Computed values

## Cd3Zn2SSe2Te2 (Cm)
PBE results
ΔH_mix relative to Zn5SSe2Te2 (Cm) and Cd5SSe2Te2 (Cm): 12.98 meV atom⁻¹